Computed values

formula & space group & case & functional & cubic-to-harmonic force ratio in percent at classical thermal displacements & 100 × τ$_{4ph}$⁻¹/τ$_{total}$⁻¹ for heat-carrying modes & tunnelling contribution as a percentage of thermal conductivity \\
\hline
BaPt(BO$_{3}$)$_{2}$ & R-3, No. 148 & temperature: 300 K & DFT (r2SCAN) & 14 & 8 & 3 \\
MnRh$_{2}$Se$_{4}$ & Fd-3m, No. 227 & temperature: 300 K & DFT (r2SCAN) & 16 & 4 & 2 \\